DFT results

the reaction acac* + NH3* → Hacac* + NH2* on Rh(111), Hacac: acetylacetone (enol), acac: acetylacetonate; r2SCAN+rVV10//rev-vdW-DF2 (remark: the same calculation in rev-vdW-DF2 missed its lab check; the slab's lower magnetic state isn't used); ΔE‡ from the separately adsorbed reactants 0.92 eV
RuF5* + Al* → RuF4* + AlF* on Al-terminated RuAl(100); r2SCAN+rVV10//rev-vdW-DF2 (remark: the same calculation in rev-vdW-DF2 missed its lab check; the saddle is only one stage's, and another may be higher; DFT didn't follow the whole path); ΔE‡ from the separately adsorbed reactants 0.42 eV